Calculated properties

Task: estimate the r2SCAN result for HfW2TiO8 [Imm2].
Answer: density of states within about 0.4 eV of the Fermi level 0.381 states/eV per atom

Task: estimate the SCAN result for MgCd4Se2Te3 [R3m].
Answer: calculated band gap 0.7 eV

Q: What does HSE06 give for the CaPb2Te3 (10-10) surface [P-3m1] (11.8 Å film)?
A: The mean distance to the nearest neighbour is 3.044 Å, the distance between the film's outermost nuclei is 10.57 Å and the shortest distance between two atoms is 2.930 Å.

Task: estimate the optPBE-vdW result for neutral vanadium on the platinum site (site 5 of 5) in TaVPt14 [P4/mmm] (32-atom cell).
Answer: density of states within about 0.4 eV of the Fermi level 0.898 states/eV per atom, spin polarisation near the Fermi level 7.80 % and largest spin moment on one atom 0.563 μB

Task: estimate the PBEsol result for CdZn2S3 [Cmc2_1].
Answer: formation energy -0.7 eV/atom

Task: estimate the MS0 result for aluminum on the zinc site in V2Ir3Zn [P4/mmm] (1 in 4).
Answer: density of states within about 0.4 eV of the Fermi level 0.794 states/eV per atom

Q: What does PBEsol+DMFT give for the CoNi3 (11-20) surface [R-3m] (4.9 Å film)?
A: The calculated band gap is 0.0 eV.

Q: What does r2SCAN-L give for Rh2CuSi [Fm-3m]?
A: The density of states within about 0.4 eV of the Fermi level is 0.450 states/eV per atom.

Task: estimate the r2SCAN+SOC result for the Hf2AgCu (110) surface [P4mm] (9.4 Å film).
Answer: calculated band gap 0.0 eV

Q: What does PBEsol+DMFT give for indium on the silicon site in D03 Fe3Si (1 in 8)?
A: The largest lasting moment of a d shell in the paramagnet is 2.330 μB and the largest instantaneous moment of a d shell is 2.599 μB.

Task: estimate the HSEsol result for As2SSe2 [R-3m].
Answer: calculated smallest direct gap 0.900 eV

Q: What does PBEsol give for a neutral hydrogen interstitial in BaPdN [P4_2/mmc] (24-atom cell)?
A: The density of states within about 0.4 eV of the Fermi level is 0.429 states/eV per atom.

Q: What does vdW-DF3-opt1 give for a neutral Ge interstitial in Sn3Ge2Si3 [P3m1] (32-atom cell, from the pure elements) (remark: doubtful: it includes the strain energy of another functional's geometry)?
A: The formation energy is 2.5 eV.

Q: What does MVS give for TiPdAu [I4mm]?
A: The calculated band gap is 0.0 eV.

Q: What does MACE-MPA-0+D3(BJ) (machine-learned potential) give for Cd3ZnS2Te2 [P3m1]?
A: The bulk modulus is 47 GPa.

Task: estimate the PBEsol result for carbon on the nitrogen site (next to 1 Hf, 4 Ti and 1 Zr) in HfZrTi3N5 [I4mm] (4% C).
Answer: density of states within about 0.4 eV of the Fermi level 0.398 states/eV per atom

Task: estimate the PET-MAD-S 1.6 (machine-learned potential) result for WRuB4 [P-6m2].
Answer: lowest optical phonon at the zone centre (negative if imaginary) 157.1 cm⁻¹

Q: What does rSCAN give for the Pb3SeTe2 (010) surface [Pmmn] (9.5 Å film)?
A: The ionization potential is 4.7 eV.

Task: estimate the r2SCAN result for tantalum on the titanium site in ScTi2Fe3 [P4/mmm] (1 in 8).
Answer: substitution energy -0.2 eV

Task: estimate the PBEsol result for ordered Hf2Se0.5S0.5 [P-6m2].
Answer: density of states within about 0.4 eV of the Fermi level 0.470 states/eV per atom

Task: estimate the r2SCAN result for W substituting for Cu in L10 AuCu [P4/mmm] (1 in 16).
Answer: lattice constant a 2.910 Å, lattice constant c 3.470 Å, mean distance from the doped site to its 12 nearest neighbours 2.771 Å and change in volume per atom 1.174 %

Q: What does vdW-DF2 give for MgSnSi2O7 [C2]?
A: The calculated widest gap near the Fermi level is 3.602 eV and the calculated gap between filled and empty levels is 3.602 eV.

Task: estimate the r2SCAN result for Heusler ScPt2In.
Answer: volume 18 Å³/atom

Q: What does PBEsol give for neutral aluminum on the gold site in BaAuAl2Ge [I4mm] (25-atom cell, from the pure elements)?
A: The formation energy is 1.3 eV.